DFT results

crystal; symmetry; system; lab value; functional; remark; result
BAs; F-43m, No. 216; lattice parameters set to BP values; -; TASK; -; hole effective mass (harmonic mean over directions) 0.191 m₀
Ba3In2O6; I4/mmm, No. 139; (100)-plane biaxial strain: -1.6%; -; DFT (LDA); -; hole effective mass (harmonic mean over directions) 1.014 m₀
BaTe2; I4/mcm, No. 140; (001)-plane biaxial strain: -1%; -; DFT-PBEsol; doubtful: the gap is so narrow that the bands may be inverted; hole effective mass (harmonic mean over directions) 0.350 m₀
ordered InGa0.5Al0.5O3; P-6m2, No. 187; -; -; DFT-r2SCAN; -; "hole effective mass (harmonic mean over directions) 1.905 m₀; Voigt–Reuss–Hill shear modulus 89.88 GPa; polycrystalline Young's modulus (Hill) 234.9 GPa; elastic stiffness coefficient c11 307.1 GPa; elastic stiffness coefficient c12 161.3 GPa"
BaPbSn2O6; P4/mmm, No. 123; -; -; vdW-DF-cx; doubtful; hole effective mass (harmonic mean over directions) 1.462 m₀
chalcopyrite AgAlTe2; -; (001)-plane biaxial strain: +1.5%; -; DFT (LDA); -; hole effective mass (harmonic mean over directions) 0.205 m₀
Li2La2Ti3O10; I4/mmm; +1.5% biaxial strain in the (110) plane, other dimensions held; -; DFT-PBEsol; -; "hole effective mass (harmonic mean over directions) 1.570 m₀; strain-induced change in total energy 4.207 meV/atom; average in-plane stress (tensile positive) 4.303 GPa"
PbSiO3; R32; on the lattice of PbGeO3; -; DFT-PBE; -; hole effective mass (harmonic mean over directions) 0.667 m₀
AlGa3O6; R3; -2% biaxial strain in the (0001) plane; -; PBE+D3; -; "hole effective mass (harmonic mean over directions) 1.368 m₀; strain-induced change in total energy 11.81 meV/atom; average in-plane stress (tensile positive) -10.04 GPa"
6H-ZnSe; P63mc; -1.5% uniaxial strain along [1-100]; unstrained ZnSe (zincblende, F-43m): hole mass = 0.6 m_e; RPBE; -; hole effective mass (harmonic mean over directions) 0.285 m₀
AlGa2N3; Cc, No. 9; uniaxially strained by -0.5% along [100]; -; DFT-PBE; -; "hole effective mass (harmonic mean over directions) 0.481 m₀; strain-induced change in total energy 0.233 meV/atom; tension-positive uniaxial stress -1.304 GPa"
GaB2P3; P3m1, No. 156; -; -; DFT-r2SCAN; doubtful: the gap is so narrow that the bands may be inverted; hole effective mass (harmonic mean over directions) 0.284 m₀
BaSrTiSnO6; P4mm; -; -; revTPSS; doubtful; hole effective mass (harmonic mean over directions) 1.221 m₀
HgTe; P3221, No. 154; +2% biaxial strain parallel to (0001), zero out-of-plane strain; unstrained HgTe (F-43m): hole mass = 0.5 m_e (density-of-states); DFT-PBEsol; -; "hole effective mass (harmonic mean over directions) 0.830 m₀; strain-induced change in total energy 5.000 meV/atom; average in-plane stress (tensile positive) 1.349 GPa"
ordered Ge0.5Sn2.5N4; F-43m, No. 216; ε = +3% along [001], all other strain components zero; -; SCAN; doubtful; hole effective mass (harmonic mean over directions) 0.768 m₀
Mg4CdZnAs4; Pm; -0.5% biaxial strain in the (100) plane; -; DFT-PBEsol; -; "hole effective mass (harmonic mean over directions) 0.266 m₀; strain-induced change in total energy 0.377 meV/atom; average in-plane stress (tensile positive) -0.517 GPa"